Formula; Symmetry; Theory; Electronic DOS in a window of about ±0.2 eV centered on the Fermi energy [states/eV per atom]; Hill-averaged shear modulus G_H [GPa]; VRH Young's modulus [GPa]; Single-crystal elastic constant C11 [GPa]; Single-crystal elastic constant C12 [GPa]; Single-crystal elastic constant C13 [GPa]
hexagonal ScHfN; #187; GGA-PBEsol; 0.373; 81.61; 204.1; 318.5; 85.42; 48.49